With AM05, we obtain for NaCl-type KI an effective isotropic shear modulus μ of 5.51 GPa, a Young's modulus of a randomly oriented polycrystal of 14.0 GPa, an aggregate Poisson's ratio of 0.266, an elastic constant C11 of 22.6 GPa, an elastic constant C12 of 3.6 GPa and an elastic constant C13 of 3.6 GPa. Measurements on it find a shear modulus of 6.21 GPa, a Young's modulus of 14 GPa, a Poisson's ratio of 0.3, a C11 of 27.3 GPa (single crystal, 295.55 K, Brillouin scattering) and a C12 of 4.3 GPa (rocksalt).